{"compound": "Ge2 K2 O3", "space_group": "R-3m", "method": "r2SCAN+rVV10", "density [g/cm3]": 3.58, "decomposition energy ΔEd (compound minus competing phases) [meV per atom]": 60, "cohesive energy (E_coh) [eV per atom]": 4.28}
{"compound": "Cd1 La1 P3 Zn2", "space_group": "P63mc", "method": "DFT-PBEsol", "density [g/cm3]": 5.34, "decomposition energy ΔEd (compound minus competing phases) [meV per atom]": 14}
{"compound": "C2 O1 Si1 Ti4", "space_group": "P63/mmc", "method": "DFT-r2SCAN", "density [g/cm3]": 4.74, "decomposition energy ΔEd (compound minus competing phases) [meV per atom]": 19, "cohesive energy (E_coh) [eV per atom]": 6.60, "density of states at the Fermi level [per eV per atom]": 0.26}
{"compound": "Ca1 La2 Y1", "space_group": "R-3m", "method": "DFT-r2SCAN", "density [g/cm3]": 4.45, "cohesive energy (E_coh) [eV per atom]": 3.48, "density of states at the Fermi level [per eV per atom]": 1.034}